Calculated properties

We ran PET-OMAD-S (machine-learned potential) on tetragonal Hf₄ZnSi (space group I422, #97) and found that its bulk modulus is 116 GPa. We ran PBEsol on monoclinic Hg₄TiGeSe₈ (space group C2, #5) and found that its formation energy is -0.34 eV/atom. We ran PBEsol on a trigonal CaCd₂As₂(11-20) slab (space group P-3m1, #164) (6.6 Å film) and found that its mean distance to the nearest neighbour is 2.718 Å, its distance between the film's outermost nuclei is 4.772 Å and its shortest distance between two atoms is 2.658 Å. We ran PBE on the point defect P_C in a sheet of C (1 in 54) and found that its lattice constant a is 2.474 Å, its height between the outermost atoms is 1.250 Å, its mean distance from the doped site to its 3 nearest neighbours is 1.734 Å and its change in area per atom is 0.677 %. In experiments on PtSi (Pnma), the work function is 4.97 eV. We ran RPBE on an orthorhombic PtSi(1 0 0) slab (space group Pnma, #62) (5.7 Å film) and found that its work function is 5.08 eV. When the point defect Cl_O (next to 1 Fe and 2 Sb) in orthorhombic FeSbO₄ (space group Cmmm, #65) (1 in 16) is calculated with r2SCAN+rVV10 (remark: doubtful), the net spin moment of the cell is 0.069 μB and the largest spin moment on one atom is 3.882 μB. We ran PBEsol+D3 on Si substituting for Sb (3-fold site) in a sheet of Bi2Sb2SeTe2S3 (12.5% Si) and found that its work function is 4.76 eV. When a hexagonal Sc₂V(11-20) slab (space group P-6m2, #187) (9.4 Å film) is calculated with PBE, the density of states within about 0.2 eV of the Fermi level is 1.081 states/eV per atom, the spin polarisation near the Fermi level is -33.12 % and the largest spin moment on one atom is 2.768 μB. When a t-HfO₂(1 0 0) slab (8.9 Å film) is calculated with PBE0@PBE, the ionization energy is 6.68 eV. We ran PBE+D3(BJ) on a free-standing 2D crystal of rhombohedral BiSbTe₂Se (space group R3m, #160) (3 layers) (remark: doubtful) and found that its ionization energy is 5.48 eV. When a neutral Ta vacancy in Al2TaNbO8 (space group Pnc2) (48-atom cell) is calculated with r2SCAN+D3(BJ), the net spin moment of the cell is 5 μB and the largest spin moment on one atom is 1.078 μB. We ran revPBE on rhombohedral NaLiTaNbO₆ (space group R3, #146) and found that its hole mass (harmonic mean over directions) is 3.081 m_e and its energy of mixing from Li2TaNbO6 and Na2TaNbO6 in the R3 structure is 16.06 meV/atom. When monoclinic CoPd (space group C2/m, #12) is calculated with MACE-MPA-0 (machine-learned potential), the volume is 13.4 Å³/atom. We ran TPSS on the point defect Y_Zr in A15 Zr₃Sn (1 in 24) and found that its density of states within about 0.4 eV of the Fermi level is 1.223 states/eV per atom. We ran HSE06 on a neutral P vacancy (site 2 of 5) in Ga6P5As (space group P3m1) (36-atom cell) and found that its computed gap between filled and empty levels is 0.000 eV and its largest spin moment on one atom is 0.082 μB. When Pb3SnO4 (space group Pm) is calculated with rev-vdW-DF2, the lattice constant a is 5.574 Å, the lattice constant b is 4.675 Å, the lattice constant c is 5.913 Å, the density is 8.702 g/cm³, the mean distance to the nearest neighbour is 2.217 Å and the β of the conventional cell is 95.11 °. We ran LDA on a free-standing 2D crystal of monoclinic Pt₃S₂Se₄ (space group C2/m, #12) (2 layers) and found that its electron affinity is 4.86 eV. When an α-quartz SiO₂(0001) slab (space group P3₂21, #154) (7.3 Å film) is calculated with PBEsol, the mean distance to the nearest neighbour is 1.586 Å, the distance between the film's outermost nuclei is 6.443 Å and the shortest distance between two atoms is 1.519 Å. We ran PBE on hexagonal LuCo₃B₂ (space group P6/mmm, #191) and found that its density of states within about 0.4 eV of the Fermi level is 0.572 states/eV per atom. When rhombohedral Li₂TaNbO₆ (space group R3, #146) is calculated with SCAN, the computed widest gap near the Fermi level is 3.943 eV and the computed gap between filled and empty levels is 3.943 eV. When a monoclinic LiAgF₄(0 0 1) slab (space group P2₁/c, #14) (4.0 Å film) is calculated with r2SCAN+SOC (remark: doubtful: it includes the strain energy of another functional's geometry), the surface energy is 0.28 J/m2. We ran PW91 on the point defect C_B in AlB2-type YB₂ (1 in 16) (remark: doubtful: it includes the strain energy of another functional's geometry) and found that its substitution energy is 0.56 eV. When monoclinic Ga₂Al₂GeO₈ (space group C2/m, #12) is calculated with SevenNet-l3i5 (machine-learned potential), the shear modulus (Hill average) is 85.55 GPa, the Young's modulus (Hill average) is 217.3 GPa, the Poisson's ratio (Hill average) is 0.270, the longitudinal speed of sound in a polycrystal is 7.572 km/s, the transverse speed of sound in a polycrystal is 4.250 km/s and the elastic Debye temperature is 640.5 K. In the lab, WO3 (P21/c) shows an electron affinity of 6.4 eV. We ran PBEsol on a hexagonal WO₃(11-20) slab (space group P6/mmm, #191) (8.7 Å film) and found that its electron affinity is 6.27 eV.